{"compound": "La-Rh-Au compound LaRhAu2", "space_group": "I4/mmm, No. 139", "method": "mBEEF", "mean density of states in a window of roughly ±0.2 eV centred on EF [states/eV per atom]": 0.198, "mean Fermi speed [10⁵ m/s]": 6.464}
{"compound": "Nb-Ga compound NbGa", "space_group": "Cmcm, No. 63", "method": "MACE-MPA-0 (machine-learned potential)", "lowest optical phonon frequency at Γ (imaginary shown as negative) [cm⁻¹]": 84.17}
{"compound": "Cd3AsClI2", "space_group": "Pm, No. 6", "method": "HSE12s", "bulk modulus B [GPa]": 21}
{"compound": "ordered MgNi2As0.5P1.5", "space_group": "Amm2, No. 38", "method": "DFT (LDA)", "theoretical band-gap energy [eV]": 0.00}
{"compound": "PbHg3Te4 (lead mercury telluride)", "space_group": "P-43m, No. 215", "method": "AM05", "cell volume per atom [Å³ per atom]": 38.1}
{"compound": "CuSnAs2", "space_group": "I-42d", "method": "MACE-MPA-0 (machine-learned potential)", "remark": "without LO-TO splitting", "ω_max(Γ) [cm⁻¹]": 228}
{"compound": "AgCr2BiCl8 (silver chromium bismuth chloride)", "space_group": "I422, No. 97", "method": "DFT-PBEsol", "remark": "not the ground state", "magnetic moment [μB per atom]": 0.67}
{"compound": "Hf3NbCN3", "space_group": "I4mm, No. 107", "method": "DFT-PBEsol", "lowest optical phonon frequency at Γ (imaginary shown as negative) [cm⁻¹]": 125.2, "e-ph resistivity at 300 K (I ∥ ab) [micro-ohm cm]": 15.63, "e-ph resistivity at 300 K (I ∥ c) [micro-ohm cm]": 52.42, "electron-phonon coupling strength λ": 0.693, "electron mean free path λ (300 K) [nm]": 5.160}
{"compound": "2H-YCuO2", "system": "ε_biax = +1% in the (0001) plane", "method": "DFT-r2SCAN", "strain perpendicular to the (0001) plane [%]": -0.646}
{"compound": "potassium hexafluoroosmate(V)", "space_group": "R-3, No. 148", "method": "vdW-DF-cx", "remark": "without LO-TO splitting", "ω_max(Γ) [cm⁻¹]": 657}
{"compound": "Ta-Hf-Mo-Co compound TaHf2MoCo2", "space_group": "Fmm2, No. 42", "method": "GAM", "mean density of states in a window of roughly ±0.2 eV centred on EF [states/eV per atom]": 0.916}
{"compound": "LaLuCo2Si2 (lanthanum lutetium cobalt silicide)", "space_group": "Imma, No. 74", "system": "+2.4% [100] uniaxial strain, lateral dimensions fixed", "method": "DFT-r2SCAN", "remark": "without LO-TO splitting", "ω_max(Γ) [cm⁻¹]": 391}
{"compound": "cadmium tetraphosphide", "space_group": "P2_1/c, No. 14", "method": "PET-MAD-S 1.6 (machine-learned potential)", "lattice thermal conductivity at 300 K, averaged over x, y and z [W/m·K]": 0.924, "κl,avg (300 K, no isotope scattering) [W/m·K]": 0.926}
{"compound": "Pd-In compound PdIn2", "space_group": "I4/mcm, No. 140", "method": "PET-OMat-S (machine-learned potential)", "elastic stiffness coefficient c44 [GPa]": 18.66, "Poisson's ratio (Voigt–Reuss–Hill average)": 0.398, "longitudinal sound speed in the polycrystalline material [km s⁻¹]": 3.280, "isotropic aggregate VS [km s⁻¹]": 1.352, "Debye temperature ΘD from the average sound velocity [K]": 164.3}
{"compound": "3R-niobium(IV) sulfide", "system": "ε_biax = +0.5% in the (0001) plane", "observed": "unstrained NbS2 (rhombohedral, R3m): a = 3.33, c = 17.81 Å, density 4.4 g/cm³ (298 K)", "method": "r2SCAN+D3(BJ)", "length of lattice vector a [Å]": 3.349, "c-axis length [Å]": 18.16, "density [g cm⁻³]": 4.436, "average distance from each atom to its closest neighbor [Å]": 2.476, "minimum first-shell distance around Nb [Å]": 2.475, "maximum first-shell bond length around niobium [Å]": 2.479}
{"compound": "ordered Cs0.5Rb0.25K0.25H", "space_group": "Cmmm, No. 65", "method": "DFT-r2SCAN", "remark": "doubtful", "hole conductivity effective mass (directional harmonic mean) [m_e]": 0.785}